Calculated properties

α-cristobalite SiO2(101) slab with single (Q3) silanols at a coverage of 4.9 nm⁻², C atom (in C12H34N4Zr; bonded to 3 H and N; C-N 1.46 Å; one of 3 alike) of reacted Zr(NEtMe)4 (turned into C12H34N4Zr (with H2 from the slab, on O)), coverage = 0.61/nm2; PBEsol ΔSCF on r2SCAN+rVV10 geometries (remark: not checked against measurements; other products may be lower); core-level C 1s binding-energy shift (relative to C bonded to 3 H and N in gaseous Zr(NEtMe)4, a mean over 4 such atoms) 0.26 eV